crystal & space group & case & method & remark & formation energy per atom [eV atom⁻¹] \\
\hline
Sc4CSn2 & I4/mmm & - & hybrid DFT (HSE06) & doubtful: it includes the strain energy of another functional's geometry & -0.89 \\
monoclinic NbMoS$_3$Se & Cm, No. 8 & 2D form, 1 layer thick & r2SCAN+D3(BJ) & doubtful: it includes the strain energy of another functional's geometry & -0.99 \\
tetragonal BaAg$_2$Ge$_2$ & I4/mmm, No. 139 & - & PET-OMat-S (machine-learned potential) & - & -0.34 \\
monoclinic ordered Rb$_2$Te$_{0.5}$S$_{0.5}$Se$_2$ & Cm, No. 8 & - & WC & doubtful: it includes the strain energy of another functional's geometry & -0.78 \\
monoclinic NiTa$_2$S$_6$ & C2/m, No. 12 & 2D form, 1 layer thick & HSE06+D3(BJ) & doubtful: it includes the strain energy of another functional's geometry & -0.96 \\
rhombohedral Y$_2$Pd$_6$B & R-3m, No. 166 & - & DFT-PBEsol & - & -0.85 \\
triclinic ordered W$_2$O$_3$I$_{2.5}$Br$_{1.5}$ & P1, No. 1 & - & DFT (LDA) & doubtful: it includes the strain energy of another functional's geometry & -1.58 \\
monoclinic CoCu$_2$Al$_4$ & Cm, No. 8 & - & DFT-PBEsol & - & -0.21 \\
stannite CuZn$_2$InS$_4$ & I-42m, No. 121 & - & PET-OMat-S (machine-learned potential) & - & -0.65 \\
orthorhombic ordered Pb$_4$SnS$_4$Te$_{0.5}$Se$_{0.5}$ & Amm2, No. 38 & - & hybrid DFT (HSE06) & - & -0.47 \\
hexagonal Bi$_2$Ge$_3$O$_9$ & P6$_3$/m, No. 176 & - & MACE-MPA-0+D3(BJ) (machine-learned potential) & - & -1.74 \\
orthorhombic Ta$_4$Nb$_3$WIr$_2$ & Amm2, No. 38 & - & rMS-RPBEl & doubtful: it includes the strain energy of another functional's geometry & -0.29 \\
Fe4Pt5 & I4/mmm & - & DFT (r2SCAN) & - & -0.25 \\
cubic RhPt$_3$ & Pm-3m, No. 221 & - & r2SCAN+SOC & doubtful: it includes the strain energy of another functional's geometry & -0.02 \\
orthorhombic PdAu$_4$Al & Amm2, No. 38 & - & DFT-PBEsol & - & -0.28 \\
monoclinic Ca$_2$Ti$_2$SnO$_8$ & C2/m, No. 12 & - & SevenNet-0 (machine-learned potential) & - & -2.83 \\
orthorhombic ordered RbAuSe$_{0.5}$Te$_{0.5}$ & Amm2, No. 38 & - & DFT (LDA) & doubtful: it includes the strain energy of another functional's geometry & -0.58 \\
Pd2NiTe6 & C2/m & - & optB88-vdW & doubtful: it includes the strain energy of another functional's geometry & -0.12 \\
AgSn4Se5 & I4/m & - & MACE-MPA-0 (machine-learned potential) & - & -0.38 \\
Co3CuNi & Cm & - & DFT (LDA) & doubtful: it includes the strain energy of another functional's geometry & 0.11 \\
monoclinic Mg$_2$Co$_3$O$_8$ & C2/m, No. 12 & - & DFT (r2SCAN) & - & -1.72 \\
monoclinic LaTl$_2$BiSe$_4$ & P2/m, No. 10 & - & DFT (r2SCAN) & - & -1.08 \\
orthorhombic Ti$_5$Ge & Cmmm, No. 65 & - & DFT-PBEsol & - & -0.29 \\
tetragonal Ba$_3$IrO$_7$ & P4/mbm, No. 127 & - & hybrid DFT (HSE06) & doubtful: it includes the strain energy of another functional's geometry & -1.65 \\